DFT results

With SevenNet-l3i5 (machine-learned potential), we obtain for In$_5$Te$_2$Se$_2$S (space group R3m) a lowest zone-centre optic mode frequency (negative when imaginary) of 27.97 cm^-1. With HSE03, we obtain for the (010) surface plane of Ru$_3$Pt$_2$Ni intermetallic (space group Cm) (t$_{film}$ = 4.1 Å) a calculated electronic band gap of 0.00 eV. Calculations on a freestanding sheet of hafnium zirconium titanium selenide (Hf$_3$ZrTiSe$_{10}$) (space group Cm) (layer count 1) with MACE-MPA-0 (machine-learned potential) (remark: doubtful: it includes the strain energy of another functional's geometry) yield a formation energy from the elements of -1.29 eV/atom. Calculations on an Au dopant on a Pt site ($\mathrm{Au_{Pt}}$) (8-fold site) in yttrium hafnium platinum silicide (Y$_2$HfPt$_3$Si$_4$) (space group P$\bar{4}$m2) (1 of 9 replaced) with HSE06 yield an electronic density of states near the Fermi level (within about 0.4 eV) of 0.237 states/eV per atom. Calculations on calcium palladium tin germanide (Ca$_2$Pd$_4$SnGe$_3$) (space group P$\bar{4}$m2) with HSE06 yield an electronic density of states near the Fermi level (within about 0.4 eV) of 0.389 states/eV per atom. With PBEsol, we obtain for the (101) surface plane of Co$_3$PdNi$_2$ intermetallic (space group P4/mmm) (t$_{film}$ = 7.3 Å) a surface formation energy of 2.49 J m⁻². With HSE06, we obtain for tin platinum oxide (SnPtO$_4$) (space group Cmmm) (remark: doubtful: it includes the strain energy of another functional's geometry) a formation energy from the elements of -1.08 eV/atom. Calculations on a (110) film of WNi2 (about 11 Å thick ({111} on the underlying cubic axes), with Co for the outermost Ni) with HSE06 yield a magnetic moment of 0.36 μB/atom. With mBEEF, we obtain for neutral Pt on the Nb site ($\mathrm{Pt_{Nb}}$) (site 2 of 2) in a sheet of platinum tin niobium sulfide (PtSnNb$_2$S$_8$) (calculated in a cell of 36 atoms) an electronic density of states near the Fermi level (within about 0.4 eV) of 0.242 states/eV per atom. With WC, we obtain for the (100) surface plane of LaNiCuAl$_2$ intermetallic (space group P4/nmm) (t$_{film}$ = 10.6 Å) (remark: doubtful: it includes the strain energy of another functional's geometry) a surface formation energy of 1.38 J m⁻². With r2SCAN, we obtain for Zr$_4$Rh$_4$InGa$_3$ intermetallic (space group Imm2) a density of 8.773 g/cm3, a mean nearest-neighbor separation of 2.645 angstrom, a unit cell dimension a of 4.400 angstrom, a unit cell dimension b of 12.28 angstrom, a lattice constant c of 7.713 angstrom and an average bond length from Ga to its 3 closest atoms of 2.531 angstrom. Calculations on a Cd dopant on an Al site ($\mathrm{Cd_{Al}}$) in TiFe$_2$Al intermetallic (space group P4/mmm) (12.5% Cd substitution) with v2-sregTM yield an electronic density of states near the Fermi level (within about 0.4 eV) of 0.758 states/eV per atom, a total spin moment per cell of 7.531 μB and a maximum spin magnetic moment on a single atom of 0.819 μB. Calculations on a neutral native P interstitial ($\mathrm{P_{i}}$) in HfPTe (space group C2/m) (supercell size: 30 atoms, reference: pure elements) with HSE06 (remark: doubtful: it includes the strain energy of another functional's geometry) yield a defect formation energy of 3.10 eV. Calculations on a neutral vacant Te site ($\mathrm{Va_{Te}}$) in In$_2$TeSe (space group R$\bar{3}$m) (calculated in a cell of 28 atoms) with r2SCAN+D3(BJ) yield an electronic density of states near the Fermi level (within about 0.4 eV) of 0.327 states/eV per atom. Calculations on Hf substituting for Ga (2-fold site) in FeGa3 (space group P42/mnm) (1 in 24) with r2SCAN (remark: doubtful) yield a total spin moment per cell of 1 μB and a maximum spin magnetic moment on a single atom of 0.806 μB. With AM05, we obtain for a neutral vacant Ti site ($\mathrm{Va_{Ti}}$) in ZrTi$_2$Fe$_3$ intermetallic (space group P4/mmm) (calculated in a cell of 54 atoms) (remark: doubtful) an electronic density of states near the Fermi level (within about 0.4 eV) of 0.633 states/eV per atom.